First-principles data

## BaZn2AlGe (space group C2)
r2SCAN results
V/N: 21.8 Å3/atom

## MgScY2 (space group P4mm, #99)
r²SCAN+D3(BJ)-ATM results
V/N: 28.0 Å3/atom

## Cu2GeHgS2Se2 (space group Fmm2, #42)
PBEsol results
V/N: 21.1 Å3/atom

## La2CoSi (space group R3m)
SevenNet-l3i5 (machine-learned potential) results
remark: doubtful: it relaxed to a cell whose proportions differ from the given one's by over 8%
V/N: 26.0 Å3/atom

## Pb3SnS4 (space group R-3m)
HSE06 results
V/N: 26.1 Å3/atom

## Hg2MgO3 (space group Cmc2_1, #36)
PBEsol+D3(BJ) results
V/N: 15.0 Å3/atom

## Pb3SnSe4 (space group P4/mmm)
PBEsol results
V/N: 27.9 Å3/atom

## Ni5Ta2 (space group Ibam, #72)
EAM (force field) results
V/N: 12.6 Å3/atom

## W3Mo3Al2 (space group Pmm2)
HSEsol results
V/N: 14.8 Å3/atom

## BiSb3Se8 (space group P1, #1)
rev-vdW-DF2 results
V/N: 28.6 Å3/atom

## Cl4Cu2KTl (space group I222, #23)
MACE-MPA-0 (machine-learned potential) results
V/N: 29.5 Å3/atom

## Ac4Ag4O4S3Se (space group I4mm, #107)
PBEsol results
V/N: 19.5 Å3/atom

## ordered GaTe0.5S0.5 (space group Cm, #8)
PET-OMAD-S+D3(BJ) (machine-learned potential) results
V/N: 24.0 Å3/atom

## ordered Ta0.5Nb2.5Co2Cu (space group I4/mmm, #139)
HSE06 results
V/N: 14.1 Å3/atom

## B2Ta3 (space group P4/mbm, #127)
r2SCAN results
V/N: 12.6 Å3/atom

## ordered Ni2AlSi2.5Ge0.5 (space group P1, #1)
PBEsol results
V/N: 13.1 Å3/atom